MgTi2FeIr2Al2 in P-4m2 | r2SCAN meta-GGA | E_form -0.71 eV per atom